We ran HSE06 on a (100) slab of orthorhombic Sc3InN4 (scandium indium nitride) [Pmmn] (8.0 Å thick film) and found that its calculated VBM–CBM gap is 0.40 eV.
We ran BEEF-vdW on a (001) slab of tetragonal YCu4 intermetallic [I4/mmm] (4.4 Å thick film) and found that its vacuum work function is 3.46 eV.
When a (101) slab of tetragonal YbPb intermetallic [P4/mmm] (8.3 Å thick film) is calculated with r²SCAN+D3(BJ) (remark: 4f levels left out), the calculated VBM–CBM gap is 0.00 eV.
We ran r2SCAN on a neutral oxygen vacancy (VO) (next to 1 Mo) in orthorhombic MoIn2SbO8 [Cmmm] (24 atoms per supercell) (remark: not the ground state) and found that its maximum host-atom displacement is 0.367 angstrom.
When hydrogen at the oxygen position (HO) in tetragonal HfGeO4 [I41/a] (1-in-16 replacement) is calculated with BEEF-vdW, the substitution energy E_sub is 5.10 eV.
When a (010) slab of monoclinic AgInSeTe [Cc] (13.3 Å thick film) is calculated with WC, the CBM depth below vacuum is 4.35 eV.
When manganese at the cobalt position (MnCo) (next to 2 Co, 4 Cr and 6 Hf) in orthorhombic HfCrCo intermetallic [Amm2] (1-in-12 replacement) is calculated with r2SCAN, the DOS near E_F (about ±0.4 eV) is 1.004 states/eV per atom.
We ran MACE-MPA-0 (machine-learned potential) on gallium at the aluminum position (GaAl) (site 1 of 6) in trigonal RhCu3Al6 intermetallic [P3m1] (1-in-18 replacement) and found that its substitution energy E_sub is 0.22 eV.
When iridium at the ruthenium position (IrRu) in orthorhombic RuAgCuO4 (ruthenium silver copper oxide) [Imma] (1-in-4 replacement) is calculated with PBEsol (remark: doubtful: it relaxed to a cell whose proportions differ from the given one's by over 8%), the DOS near E_F (about ±0.4 eV) is 0.612 states/eV per atom, the degree of spin polarisation around E_F is -0.66 %, the total spin moment per cell is 2.147 μ_B and the highest spin magnetic moment among all atomic sites is 0.525 μ_B.
We ran r2SCAN on a neutral oxygen interstitial (O_i) in tetragonal Sr4Zn intermetallic [I4/mmm] (25 atoms per supercell) and found that its DOS near E_F (about ±0.4 eV) is 0.987 states/eV per atom.
When the (10-10) surface of YAgAl4Ge2 [R-3m] (6.1 Å film) is calculated with HSE06, the calculated VBM–CBM gap is 0.00 eV.
When a (100) slab of tetragonal LaPdGe2Si [I4mm] (4.4 Å thick film) is calculated with PET-OMAD-S (machine-learned potential), the surface formation energy is 0.83 J m-2.
We ran optB88-vdW on calcium at the scandium position (CaSc) in rhombohedral ScCrS3 (scandium chromium sulfide) [R-3] (1-in-6 replacement) and found that its total spin moment per cell is 17 μ_B and its highest spin magnetic moment among all atomic sites is 2.950 μ_B.
When a (10-11) slab of rhombohedral RhPt2Sn4 intermetallic [R-3m] (3.6 Å thick film) is calculated with HSE06 (remark: doubtful: the k-mesh, or the interpolation on it, may be too coarse), the DOS near E_F (about ±0.2 eV) is 0.354 states/eV per atom.
We ran LDA on neutral antisite gold on the hafnium sublattice (AuHf) in monoclinic Hf2Au8Zn intermetallic [C2/m] (33-atom supercell, referenced to the pure elements) (remark: doubtful: it includes the strain energy of another functional's geometry) and found that its formation energy E_f is 2.42 eV.
We ran PBEsol+D3(BJ) on Hg substituting for Li in LiSbF6 [R-3] (1 in 4) (remark: doubtful: it includes the strain energy of another functional's geometry) and found that its substitution energy E_sub is 5.78 eV.
When TaNbPd4 [Cmmm] is calculated with LDA (remark: doubtful: it includes the strain energy of another functional's geometry), the enthalpy of mixing ΔH_mix from the I4/mmm end members TaPd2 and NbPd2 is 0.396 meV per atom.
We ran r²SCAN+rVV10 on a neutral nickel vacancy (VNi) (site 1 of 3) in orthorhombic CrRh2Ni5 intermetallic [Pbam] (32 atoms per supercell) and found that its DOS near E_F (about ±0.4 eV) is 1.301 states/eV per atom, its degree of spin polarisation around E_F is -3.84 % and its highest spin magnetic moment among all atomic sites is 2.095 μ_B.
When neutral antisite magnesium on the bismuth sublattice (MgBi) in hexagonal Mg6AuBi2 intermetallic [P-62m] (27-atom supercell, referenced to the pure elements) is calculated with PBEsol, the formation energy E_f is 1.46 eV.
We ran r²SCAN+D3(BJ)+SOC on yttrium at the strontium position (YSr) in tetragonal Sr4SbAs [P4/mmm] (1-in-16 replacement) (remark: doubtful: the average over energy may be far from the value at the Fermi level itself, and can even change the other way) and found that its DOS near E_F (about ±0.4 eV) is 0.488 states/eV per atom.
We ran r²SCAN+SOC on a (100) slab of tetragonal Zr2TiGe2 (zirconium titanium germanide) [P4/mbm] (10.4 Å thick film) and found that its DOS near E_F (about ±0.2 eV) is 1.023 states/eV per atom.
When a (100) film of LaPdSb2 (about 9 Å thick) is calculated with HSE06, the vacuum work function is 3.79 eV.
We ran r2SCAN on Y2ZnAl [Amm2] and found that its DOS near E_F (about ±0.4 eV) is 0.886 states/eV per atom.
We ran HSE06 on a (100) slab of tetragonal Fr5AuBr4 (francium gold bromide) [I4/mmm] (7.8 Å thick film) and found that its average distance from each atom to its closest neighbor is 3.681 angstrom, its slab thickness d between the centres of the outermost atoms is 5.222 angstrom and its min. internuclear distance is 3.665 angstrom.